First-principles data

DFT-HSE06 predicts that Rb2NaScBr6 (Fm-3m) has a computed E_gap of 4.52 eV.

DFT-r2SCAN gives Ba2La2NbAs5 (I4/mmm) a formation enthalpy of -1.08 eV/atom.

r2SCAN+rVV10 gives Sc2O2(SeO3) (P-1) a net spin moment of 0.00 μB/atom.

DFT-PBEsol gives ScMg3W6Si8 (P1) a relative excess of N(E) just below E_F over N(E) just above of -41 % and a smaller of the densities of states just below and just above the Fermi level of 0.21 per eV per atom.